Simulation summary

## NiCo2Ge2 in P3m1
DFT-PBE results
formation energy per atom: -0.09 eV per atom

## orthorhombic cadmium selenite in Pnma, +1.12% shear strain between [010] and [100]
MACE-MPA-0 (machine-learned potential) results
total energy per atom referenced to zero strain: 0.084 meV/atom
shear component of the stress tensor: 0.167 GPa

## cubic Rb2CuSbCl6 in Fm-3m
optB88-vdW results
computed minimum vertical band gap: 1.631 eV

## orthorhombic ordered Mg0.5Zn0.5Te in Pmn2_1
DFT-PBE results
average volume per atom: 31.9 A^3/atom